Computed values

Compound & Symmetry & Functional & Remark & Result \\
\hline
thortveitite-type scandium pyrogermanate & - & HSE06 hybrid DFT & - & minimum vertical separation between the two lowest conduction bands near the CBM (HSE06, up to 5 eV) 0.54 eV \\
Ba$_{24}$TiV$_7$O$_{40}$ & No. 119 & r²SCAN+U & the magnetic order is undecided & net magnetic moment μ 0.0 μB/atom \\